{"compound": "wet-etch reaction in which liquid water breaks the Si-Si bond of silicon modeled as a SiH(SiH3)2-SiH3 cluster", "system": "no added explicit waters, c(etchant) = 1 mol dm⁻³, adduct-free direct pathway", "method": "ωB97M-V/SMD//B3LYP-D4", "remark": "this method missed its lab check", "reactant-complex free energy at 25 °C, referenced to the free reactants [kJ mol⁻¹]": 9.1, "free energy of the activated complex relative to the isolated reactants, Si-O bond forming as the Si-Si bond breaks with H transfer, 25 °C [kJ mol⁻¹]": 180.4, "G(product complex) − G(separated reactants) at 25 °C [kJ mol⁻¹]": -35.0}
{"compound": "SiO2 on (001) silicon", "system": "O atom (bonded to 1 Si at 1.59 Å and 1 Sb at 1.92 Å with an angle of 170°; bonded to the added Sb; 3.8 Å into the amorphous SiO2 from the interface) at a Si dangling bond (backed by three O) with Sb in place of the Si (charge 0; 3.0 Å into the amorphous SiO2 from the interface) in a stack", "method": "PBEsol ΔSCF on HSE06 geometries", "remark": "atoms' shifts narrowly missed their lab check; one small model of the interface", "core-level shift (CLS) of O 1s from its mean binding energy inside the pristine (defect-free) amorphous SiO2 [eV]": -1.05, "initial-state part of ΔEB(O 1s) w.r.t. the mean EB of interior sites in amorphous SiO2 with the defect absent [eV]": -0.33, "final-state term in ΔEB(O 1s), taking the interior mean of the defect-free amorphous SiO2 as zero [eV]": -0.72}
{"compound": "β-silicon nitride", "space_group": "#176", "system": "phosphorus–vacancy complex (P_Si–V_N), at the N site with 3 Si neighbors (average distance 1.74 Å), spin moment 1 μB in the -1 charge state and 0 μB in the -2 charge state", "method": "DD-r2SCAN", "remark": "one charge is never the lowest (negative U)", "(−1/−2) defect level above the top of the valence band [eV]": 4.86, "(−1/−2) defect level below the bottom of the conduction band [eV]": 2.09}
{"compound": "S at the Ru(0001)/N-terminated wurtzite AlN(000-1) coincidence interface", "system": "solute coverage 1 atom per 0.76 nm², 4:3 coincidence cell, 30° rotation, AlN strained 0.5% and 0.5%", "method": "r2SCAN meta-GGA", "remark": "not checked against measurements; an idealized interface, with no sites tried inside the AlN", "solute segregation energy to the free Ru fracture surface relative to a substitutional site in bulk Ru (negative if bound) [eV]": -4.79}
{"compound": "α-gallium(III) nitride", "system": "boron–indium complex (B_Ga–In_Ga), charge +1, spin 1/2, about C1 symmetry, nucleus: Ga with 4 N at 1.93 to 1.95 Å, 1.93 Å from the atom with the most spin, the higher in isotropic coupling's size of 2 such", "method": "PBEsol on HSE06 geometries", "remark": "the isotropic part lacks core polarization", "gallium-69 contact hyperfine constant [MHz]": -77.5, "⁶⁹Ga anisotropic hyperfine parameter b (A∥ = a + 2b) [MHz]": -1.47}
{"compound": "fluorinated α-Al2O3 (0001) surface with an F coverage of 10.2 nm⁻²", "system": "reaction Al(SCH3)2* + F* → Al vacancy + AlF(SCH3)2(g) at a top Al atom (originally bonded to 3 F and 3 O), on a reconstructed surface, cell area 1.37 nm²", "method": "RPBE//r2SCAN+rVV10", "remark": "not checked against measurements; the surface has many rebuilt forms, and lower ones may exist", "etch product desorption energy [eV]": 3.12}
{"compound": "zircon (ZrSiO4)", "system": "nitrogen–nitrogen complex (N_O–N_O), charge +1, spin 1/2, about C1 symmetry, nucleus: N with 1 N at 1.36 Å, 1 Si at 1.78 Å and 1 Zr at 2.16 Å, part of the defect and with the most spin", "method": "r2SCAN on HSE06 geometries", "remark": "a lower, rearranged state exists", "¹⁴N nuclear quadrupole coupling constant [MHz]": -4.05, "spin density integrated over the atom's Voronoi cell [electrons]": 0.586}
{"compound": "a Ga vacancy near the interface of SiO2 on the polar faces of Al0.25Ga0.75N", "system": "5.8 Å into the Al0.25Ga0.75N from interface 1, the metal face, (0001), of Al0.25Ga0.75N against SiO2, at a site bonded to 4 N", "method": "HSE06 hybrid DFT", "remark": "one site in one model", "M_tot (spin) for charge state -2 [Bohr magnetons]": 1, "shortest N-N distance across the vacancy in charge state -2 [Å]": 3.49, "largest atomic Hirshfeld spin population, on N, charge state -2 [Bohr magnetons]": 0.76}
{"compound": "H diffusion in bulk Ir", "method": "r2SCAN+rVV10", "remark": "the same calculation in r2SCAN missed its lab check", "ΔE_sub of H relative to the most stable H state there [eV]": 0.84, "energy of H in the interstitial position above its ground-state configuration there [eV]": 0.00}
{"compound": "4H-SiC", "space_group": "P63mc", "system": "B on C's site next to P on Si's site, 4H polytype, charge +1, spin 1/2, on the quasi-cubic site of C and the quasi-cubic site of Si, about C1 symmetry", "method": "r2SCAN on HSE06 geometries", "summed spin population Σρ(B) [electrons]": 0.27, "summed spin population Σρ(C) [electrons]": 0.59, "summed spin population Σρ(P) [electrons]": 0.00, "summed spin population Σρ(Si) [electrons]": 0.14}
{"compound": "interstitial O near the interface of amorphous HfO2 on amorphous In3GaZn2O8", "system": "4.3 Å into the amorphous In3GaZn2O8 from interface 2, bonded to 2 In + 2 Zn at charge +2, bonded to 3 In + 1 Zn at charge -2", "method": "TASK", "remark": "one site in one model; the glass itself may hold the carrier; the defect moves or rebonds away from this site; its depth differs with its charge; the same calculation in HSE06 missed its lab check", "(+2/+1) charge transition level above the VBM of amorphous In3GaZn2O8 [eV]": 0.13}
{"compound": "the reaction Ti(CH3)2Cp2(g) + 6 Al(CH3)2Cl(g) + 13/2 H2(g) → Al3Ti(s) + 3 Al(CH3)Cl2(g) + 2 CpH(g) + 11 CH4(g)", "method": "optB88-vdW//rev-vdW-DF2", "remark": "this method missed its lab check, putting depositions too far uphill", "ΔE_elec of reaction [eV]": -5.85, "ΔG_rxn (200 °C, each gas at 1 bar) [eV]": -5.61, "ΔG_rxn (300 °C, each gas at 1 bar) [eV]": -5.75, "ΔG_rxn (400 °C, each gas at 1 bar) [eV]": -5.85}
{"compound": "vanadium at the (11-21)[1-100] symmetric tilt grain boundary in hcp ruthenium", "system": "Ru substitutional site, 0.7 Å off the boundary plane, 1 solute/0.84 nm²", "method": "r2SCAN meta-GGA", "remark": "this method missed its lab check", "solute segregation energy, referenced to a substitutional site in bulk Ru (negative values favour segregation) [eV]": -0.32}
{"compound": "reaction Cu(hfac)(cod)* → Cu(cyclo[CCH2CH2CHCHCH2CH2CH])(hfac)* + H* on Al-terminated θ-CuAl2(001) precovered with 21.9 Cu per nm²", "system": "1.83 nm² cell, cod: 1,5-cyclooctadiene, hfac: hexafluoroacetylacetonate", "method": "RPBE//rev-vdW-DF2", "remark": "the surface itself rearranges; counts from the reactant's rearranged layer; the layer is metastable; the clean surface was searched harder than the layer; it binds differently on the clean surface", "ΔEa,app (covered − clean), with gas-phase reference states [eV]": 0.50}
{"compound": "defect complex of an oxygen vacancy and an added nitrogen atom near the a-HfO2/a-InGaZn4O7 heterointerface", "system": "0.2 Å into the a-HfO2 from interface 1", "method": "HSE06 hybrid DFT", "remark": "one site in one model; includes a wider rearrangement of the stack; this method missed its lab check", "(+4/+2) charge transition level above the VBM of amorphous InGaZn4O7 [eV]": 1.89}
{"compound": "the gas-phase protolysis Cu(iPr-amd) + CH3CH(CH3)OH → Cu(CH3CH(CH3)O) + HiPr-amd", "system": "HiPr-amd: N,N'-diisopropylacetamidine, iPr-amd: N,N'-diisopropylacetamidinate", "method": "ωB97M-V//ωB97X-D3(BJ)", "remark": "this method missed its lab check on transition metals' reaction enthalpies", "ΔHr(T = 298 K) [kJ mol⁻¹]": 50.1, "molar Gibbs energy change on reaction at 100 °C and a pressure of 1 bar [kJ mol⁻¹]": 47.8, "molar Gibbs energy change on reaction at 200 °C and a pressure of 1 bar [kJ mol⁻¹]": 47.3, "molar Gibbs energy change on reaction at 300 °C and a pressure of 1 bar [kJ mol⁻¹]": 46.9, "molar Gibbs energy change on reaction at 400 °C and a pressure of 1 bar [kJ mol⁻¹]": 46.5}
{"compound": "amorphous-phase Al3O3N", "system": "reaction Al-N + NH3 → Al-NH2 + H-N of one molecule with one Al-N bond, in the product, for one typical 1.92 Å Al–N bond, with the attacked Al bonded to 2 O and 2 N and the leaving N to 4 Al at 100°, 101° and 113° to the bond", "method": "r2SCAN+rVV10", "remark": "a learned potential made the glass; other bonds change too", "leaving-group distance d(Al–N_lg) at the attacked Al [Å]": 3.14, "distance from the molecule-derived N to the attacked Al site [Å]": 1.88, "separation between the incoming molecule's N and the transferred H [Å]": 3.85, "N···H distance (leaving atom to transferred atom) [Å]": 1.04}
{"compound": "gaseous Mn(SiH3)(CO)5", "system": "name: pentacarbonyl(silyl)manganese", "method": "PBE0-D3(BJ)//ωB97X-D3(BJ)", "remark": "not checked against measurements; the double hybrid and the other functionals disagree", "IE_v [eV]": 8.97, "adiabatic IE [eV]": 8.59}
{"compound": "beta-gallia", "system": "vanadium substituting for gallium, 4-fold O-coordinated Ga site, mean distance 1.84 Å, total magnetic moment 0 μB for q = +2 and 1 μB for q = +1, metastable configuration for q = +1", "method": "DD-r2SCAN", "remark": "such values missed their lab check", "emission FWHM at 0 K for electron capture in charge state +2 [eV]": 0.65}
{"compound": "wurtzite aluminum nitride", "system": "germanium–scandium complex (Ge_Al–Sc_Al), charge 0, spin 1/2, about C1 symmetry, nucleus: N with 3 Al at 1.88 to 1.92 Å and 1 Ge at 1.93 Å, 1.93 Å from the atom with the most spin", "method": "PBEsol on HSE06 geometries", "remark": "this charge is never the stable one", "isotropic part of the nitrogen-14 hyperfine tensor [MHz]": 53.7, "¹⁴N anisotropic hyperfine constant b (A∥ = a + 2b) [MHz]": 4.29, "¹⁴N nuclear quadrupole coupling constant [MHz]": 1.65, "spin density integrated over the atom's Voronoi cell [electrons]": 0.103}
{"compound": "gaseous Pd(NH2)(acac)", "system": "name: (acetylacetonato)(amido)palladium", "method": "r2SCAN-D4//ωB97X-D3(BJ)", "remark": "not checked against measurements", "IE_v [eV]": 7.84, "adiabatic IE [eV]": 7.16, "vertical first electron affinity [eV]": 0.90, "AEA [eV]": 1.35, "vertical photodetachment energy of the anion [eV]": 1.93}
{"compound": "(-111) face of β-ZrF4", "system": "reaction ZrI2* + F* + HI(g) → ZrI3* + HF(g) at a top Zr atom (originally bonded to 6 F), surface unit cell of 1.80 nm²", "method": "ωB97M-V//r2SCAN+rVV10", "remark": "not checked against measurements", "reaction energy of the ligand's uptake [eV]": 0.60}
{"compound": "monoclinic HfO2", "space_group": "P21/c", "system": "C on O's site next to Nb on Hf's site, charge -2, spin 1/2, on the O site with 4 Hf at a mean 2.20 Å, about C1 symmetry, nucleus: O with 2 Hf at 2.03 to 2.09 Å and 1 Nb at 2.10 Å, 2.1 Å from the atom with the most spin", "method": "r2SCAN on HSE06 geometries", "remark": "the sign means little, as η is near 1", "CQ(¹⁷O) [MHz]": -1.37}
{"compound": "molybdenum (Mo)", "space_group": "#229", "system": "C-N interstitial pair, 108-site supercell, pair separation 3.66 Å, 1 common host neighbor, C coordinated by 6 Mo and N by 6 Mo", "method": "PBEsol on rescaled r2SCAN geometries", "remark": "not checked against measurements; the interaction reaches far, so further shells and periodic images may matter", "binding energy of the complex (positive if association is favoured) [eV]": 0.373}
{"compound": "bare W(110) surface", "system": "band of the Mo-Cl stretch of Cl bonded to Mo (one mode per cell) at the reacting site after the step MoO2Cl2 → MoO2Cl* + Cl*, 1.1 nm² supercell", "method": "GGA-PBEsol", "remark": "not checked against measurements; the product may have lower forms", "infrared intensity I⊥ (per cell, field perpendicular to the surface plane) [km/mol]": 34}
{"compound": "boron nitride (BN)", "space_group": "#216", "system": "carbon–magnesium complex (C_B–Mg_B), global-minimum configuration found for each charge state", "method": "r2SCAN meta-GGA", "remark": "not checked against measurements", "trace of the relaxation volume tensor for q = +1, EF at the VBM [Å^3]": 8.7, "relaxation volume ΔV_rel of the +1 charge state, Fermi energy at the conduction band edge [Å^3]": 9.2, "biaxial strain coefficient of the defect formation energy ((001) plane, tensile positive), lowest value over all orientations, charge state +1, Fermi energy at the valence-band edge [meV/%]": -385, "maximum dE_f/dε over defect orientations for biaxial tensile strain in the (001) plane, q = +1, EF at the VBM [meV/%]": -308, "lowest slope of formation energy vs. tensile strain among defect orientations, uniaxial stress along [110], charge +1, Fermi level at the valence band maximum [meV/%]": -203, "upper limit over orientations of the formation energy vs. tensile strain slope, uniaxial stress along [110], charge +1, Fermi energy at the valence band edge [meV/%]": -144}
{"compound": "otherwise H-saturated Ge(001)(2×1)", "system": "reaction Si2H5* + H* → SiH2* + SiH4(g) (elimination from an adsorbed fragment; the group's SiH3 leaves with the other site's H, and its Si atom bonds to that site) at the two atoms of one dimer (Ge-Si2H5 and Ge-H), surface cell area 2.56 nm²", "method": "HSE06-D3(BJ)//r2SCAN+rVV10", "remark": "not checked against measurements; a lower path may exist; a spin crossing wasn't calculated", "energy barrier [eV]": 2.29, "reverse reaction barrier relative to the adsorbed product state [eV]": 1.31}
{"compound": "clean NiAl(110) surface", "system": "ordered monolayer of the sulfonic acid C8H18O3S (R-SO3H → RSO3* + ½ H2, R = octyl), 3.46 × 10¹⁴ molecules/cm², 2 per cell", "method": "rev-vdW-DF2", "no. of gauche bonds in tails [per cell]": 0, "avg. no. of bonds to substrate [per molecule]": 2, "mean d(O_mol–Al_surf) [Å]": 1.92}
{"compound": "As vacancy near the pseudomorphic Al0.25Ga0.75As/GaAs(001) interface", "system": "distance into Al0.25Ga0.75As from interface 1: 2.1 Å, first coordination shell of 1 Al and 3 Ga", "method": "HSE06 hybrid DFT", "remark": "one site in one model", "M_tot (spin) for charge state -2 [Bohr magnetons]": 1, "min. Al-Ga distance across vacancy (charge state -2) [Å]": 2.69, "largest atomic Hirshfeld spin population, on Ga, charge state -2 [Bohr magnetons]": 0.27}
{"compound": "Nb(CH3)3Cl2(ads) on NbSi2(10-12) with Si termination and a precoverage of 13.7 Si/nm²", "system": "1.53 nm² surface supercell", "method": "rev-vdW-DF2", "remark": "this method missed its lab check on clean surfaces; an adsorbed state may be short-lived; a ligand has nearly left the adsorbed molecule; the layer has a lower arrangement that the search missed", "adsorption energy, with more negative values meaning stronger binding [eV]": -0.84, "E_ads − E_ads(clean surface), positive if weaker [eV]": 0.88}
{"compound": "CuCl(110) surface", "system": "reaction Cu* + NH3(g) → Cu(NH3)* at a top Cu atom (originally bonded to 3 Cl), surface unit cell of 1.60 nm²", "method": "ωB97M-V//r2SCAN+rVV10", "remark": "not checked against measurements; the whole slab distorted, so it may not be the real surface", "reaction energy of the ligand's uptake [eV]": -0.84}
{"compound": "supported Pt_6 cluster on a single layer of MoTe2", "system": "most stable structure located, not reacted with the substrate", "method": "GGA-PBEsol", "remark": "the same calculation in r2SCAN+rVV10 missed its lab check; rests on an intact structure that is metastable against reacting with the surface; the program warned about an electronic state", "binding energy per atom relative to free atoms (positive = bound) [eV]": 4.59}